Calculated properties

Crystal	Symmetry	Case	Theory	Remark	Result
wurtzite zinc monoxide	-	Te<sub>O</sub> center, total spin moment of 0 μB in the +6 charge state and 1 μB in the +5 charge state	DFT-HSE06	the same atoms are lower as another defect; it has rearranged away from the named sites; one charge is never the lowest (negative U); an unsure charge correction; one vibration describes it poorly; such values missed their lab check	electron–phonon coupling strength (Huang–Rhys factor) in charge state +6, from the geometry of charge state +5 120; effective phonon energy ħΩ in charge state +6, along the +6/+5 configuration coordinate 18 meV; effective phonon energy ħΩ in charge state +5, along the +6/+5 configuration coordinate 20 meV
alpha-quartz SiO2	P3221	F on O's site next to Hf on Si's site, net spin 1 μB at charge 0 and 0 μB at charge -1, in a metastable form at charge -1	DFT-r2SCAN	it has rearranged away from the named sites; one charge is never the lowest (negative U); one vibration describes it poorly; such values missed their lab check	electron–phonon coupling strength (Huang–Rhys factor) in charge state 0, from the geometry of charge state -1 55; effective phonon energy ħΩ in charge state 0, along the 0/-1 configuration coordinate 26 meV; electron–phonon coupling strength (Huang–Rhys factor) in charge state -1, from the geometry of charge state 0 60; effective phonon energy ħΩ in charge state -1, along the 0/-1 configuration coordinate 28 meV; free-to-bound emission linewidth at 0 K (hole capture in charge state -1) 0.62 eV
β-gallium sesquioxide	C2/m, #12	(N<sub>O</sub> + Va<sub>O</sub>) complex, 3-fold Ga-coordinated O site (mean distance 1.91 Å) and 4-fold Ga-coordinated O site (mean distance 2.01 Å), total magnetic moment 0 μB for q = +1 and 1 μB for q = 0, metastable configuration for q = +1	HISS	one charge is never the lowest (negative U); one vibration describes it poorly; from an extrapolated curve; such values missed their lab check	electron–phonon coupling strength (Huang–Rhys factor) in charge state 0, from the geometry of charge state +1 96